Calculated properties

HSEsol run on cubic MgPt3 (space group Pm-3m, cubic), neutral magnesium vacancy, calculated in a cell of 32 atoms finished: DOS within ~0.4 eV of EF = 0.657 states/eV per atom
vdW-DF-cx run on triclinic HfTaSe2Te2 (space group P-1, triclinic), neutral tellurium vacancy (next to 1 Hf and 2 Ta), calculated in a cell of 24 atoms finished: DOS within ~0.4 eV of EF = 0.454 states/eV per atom
r²SCAN+SOC run on hexagonal Ba4SrGaAl5 (space group P-6m2, hexagonal) finished: DOS within ~0.4 eV of EF = 0.620 states/eV per atom
r2SCAN run on tetragonal SrCa2Au (space group P4/mmm, tetragonal), neutral strontium vacancy, calculated in a cell of 32 atoms finished: DOS within ~0.4 eV of EF = 0.878 states/eV per atom
LDA run on monoclinic Nb2V2B3 (space group C2/m, monoclinic) finished: DOS within ~0.4 eV of EF = 0.482 states/eV per atom
PBEsol run on Ba2RhBiN (space group P4/mmm) finished: DOS within ~0.4 eV of EF = 0.469 states/eV per atom
HSE06 run on tetragonal Ba2Pt4NiGe3 (space group P-4m2, tetragonal), neutral germanium vacancy (4-fold site), calculated in a cell of 30 atoms finished: DOS within ~0.4 eV of EF = 0.450 states/eV per atom
PBEsol run on tetragonal TiAgAl2 (space group I-4m2, tetragonal), neutral aluminum vacancy (site 2 of 2), calculated in a cell of 36 atoms finished: DOS within ~0.4 eV of EF = 0.807 states/eV per atom
PBEsol run on cubic Pd3In (space group Pm-3m, cubic), substitutional cobalt impurity at the palladium site, sublattice concentration 1/24 finished: DOS within ~0.4 eV of EF = 0.747 states/eV per atom, spin polarization ratio near the Fermi energy = -15.84 %, total spin magnetic moment of the cell = 3.193 Bohr magnetons, maximum atom-resolved spin moment = 1.981 Bohr magnetons
HSE06 run on MgGa3 (space group Pm-3m) (remark: doubtful) finished: DOS within ~0.4 eV of EF = 0.336 states/eV per atom
r²SCAN+SOC run on tetragonal Zr2MoAu (space group P4/mmm, tetragonal), neutral molybdenum-on-zirconium antisite, calculated in a cell of 32 atoms finished: DOS within ~0.4 eV of EF = 0.751 states/eV per atom
HSE03 run on cubic CaYAuSn (space group F-43m, cubic) finished: DOS within ~0.4 eV of EF = 0.341 states/eV per atom, Voigt–Reuss–Hill shear modulus = 31.14 GPa, aggregate Young's modulus Y (VRH) = 79.57 GPa, stiffness matrix element C11 = 95.69 GPa, stiffness matrix element C12 = 41.49 GPa, stiffness matrix element C44 = 34.18 GPa
PBEsol run on C15 TaV2 (space group Fd-3m), Zn substituting for V, 1 in 16 finished: DOS within ~0.4 eV of EF = 0.945 states/eV per atom
PBEsol run on monoclinic CaCu4In8 (space group C2/m, monoclinic), neutral indium vacancy (site 1 of 4), calculated in a cell of 26 atoms finished: DOS within ~0.4 eV of EF = 0.332 states/eV per atom
OFR2 run on monoclinic Y3Sc5C2N2S4 (space group Cm, monoclinic) finished: DOS within ~0.4 eV of EF = 0.257 states/eV per atom
SOGGA run on MoCo6Al (space group P-6m2), Ni substituting for Co (site 2 of 2), 1 in 18 finished: DOS within ~0.4 eV of EF = 1.210 states/eV per atom, spin polarization ratio near the Fermi energy = -34.54 %, total spin magnetic moment of the cell = 13.59 Bohr magnetons, maximum atom-resolved spin moment = 0.983 Bohr magnetons